DFT results

compound; case; method; remark; solution energy at the most stable site (relative to the free gas, negative if bound, median of 5 cells) [eV]
SiOₓ (amorphous, x = 1.5, cell formula Si₄₄O₆₆); one Ar atom; rev-vdW-DF2 on r2SCAN+rVV10 geometries; "not checked against measurements; the glass is a bond-switching model"; -0.20